Simulation summary

crystal  symmetry  functional  remark  result
Ba4GaSn  P-1  r2SCAN meta-GGA  -  net spin moment 0.2 Bohr magnetons per atom
Sr3Ag2Sn7  P2/m  r2SCAN meta-GGA  -  reflectivity at 450 nm 57 %; reflectivity at 550 nm 58 %; reflectivity at 633 nm 64 %; reflectivity at 650 nm 65 %
Hf3GaC2  P63/mmc  r2SCAN meta-GGA  metallic, and in good metals electrons carry most of the heat  Wiedemann–Franz estimate of κe at T = 300 K 35 W m-1 K-1; B/G 1.31; longitudinal sound velocity 5.43 km s⁻¹; shear-wave speed cs 3.34 km s⁻¹; Debye-averaged speed of sound 3.69 km s⁻¹; Debye temperature (ΘD) 445 K; theoretical minimum κL 1.1 W m-1 K-1
BiFrO₂  C2/c, monoclinic  r²SCAN+rVV10  -  conduction-band effective mass 0.87 m0
CuTi₆Sb₂  P-62m, hexagonal  r2SCAN meta-GGA  -  hydrostatic bulk modulus 118 GPa
WInO₄  Cmmm, orthorhombic  r²SCAN+U  -  calculated density 8.29 g/cm^3
AgCd2GaO4  I-42m  r2SCAN meta-GGA  -  number of electrons in occupied 4d states per Ag atom 9.9; normalized first moment of the occupied Ag 4d projected density of states about EF -1.92 eV; number of electrons in occupied 4d states per Cd atom 9.9; normalized first moment of the occupied Cd 4d projected density of states about EF -7.13 eV; number of electrons in occupied 4s states per Ga atom 0.5; normalized first moment of the occupied Ga 4s projected density of states about EF -5.92 eV
Ag₅La₆Sb  Immm, orthorhombic  r2SCAN meta-GGA  -  NN La–Ag separation 3.21 Å; NN La–Sb separation 3.32 Å
IrRuLaBa₃O₉  P6₃mc, hexagonal  r2SCAN meta-GGA  -  Ru-projected spin moment magnitude from a calculation with spin-orbit coupling 1.16 μB
Sn₂Bi₂Te₂S₃  P-3m1, trigonal  r2SCAN meta-GGA  -  r2SCAN gap without SOC 0.25 eV
Co₃MoTi₄  P4/mmm, tetragonal  r2SCAN meta-GGA  -  reflectivity at 450 nm 55 %; reflectivity at 550 nm 53 %; reflectivity at 633 nm 53 %; reflectivity at 650 nm 53 %
LaZn3Ga  I4mm  r2SCAN meta-GGA  metallic, and in good metals electrons carry most of the heat  Wiedemann–Franz estimate of κe at T = 300 K 43 W m-1 K-1; B/G 1.60; longitudinal sound velocity 4.56 km s⁻¹; shear-wave speed cs 2.66 km s⁻¹; Debye-averaged speed of sound 2.95 km s⁻¹; Debye temperature (ΘD) 327 K; theoretical minimum κL 0.76 W m-1 K-1